DFT results

DFT-r2SCAN predicts that Ca2NiZn3Ga4 [P-4m2] has a real part ε1 of the complex permittivity for 633 nm light of -13 and an imaginary permittivity ε″ at 633 nm of 16.
DFT-r2SCAN predicts that PaOsSn [P-62m] has a real part ε1 of the complex permittivity for 633 nm light of 18 and an imaginary permittivity ε″ at 633 nm of 23.